DFT results

DFT (PBEsol) predicts that the (110) surface of HfTiNbN3 in I4mm (4.4 Å film) has a work function φ of 2.93 eV.